First-principles data

With DFT (LDA), we obtain for the (001) surface of CoGe (Pnma) (9.1 Å film) an average DOS within approximately ±0.2 eV of the Fermi level of 0.793 states/eV per atom.

With hybrid DFT (HSE06), we obtain for a (10-10)-oriented surface of SnZnYb (P63mc, hexagonal) (film thickness 8.0 Å) (remark: doubtful) an average DOS within approximately ±0.2 eV of the Fermi level of 0.555 states/eV per atom.

With DFT-PBEsol, we obtain for a (110)-oriented surface of IrBaP (Cmce, orthorhombic) (film thickness 9.1 Å) (remark: doubtful) an average DOS within approximately ±0.2 eV of the Fermi level of 0.431 states/eV per atom.

Calculations on a (100)-oriented surface of ZnNi4O5 (C2/m, monoclinic) (film thickness 4.3 Å) with DFT-PBEsol (remark: not the ground state; doubtful: the cells may be in different spin or electronic states, so their differences needn't come from the stated change) yield an average DOS within approximately ±0.2 eV of the Fermi level of 0.748 states/eV per atom.